{"compound": "rhombohedral indium gallium zinc oxide (ZnInGaO₄)", "space_group": "R3m, no. 160", "system": "W incorporated on the Ga sublattice", "method": "r2SCAN", "remark": "the spin is unsure", "number of singly occupied orbitals in the +3 charge state": 0.0, "number of singly occupied orbitals in the +2 charge state": 1, "on-site magnetic moment of W in the +2 charge state, integrated over the PAW sphere [Bohr magnetons]": 0.81}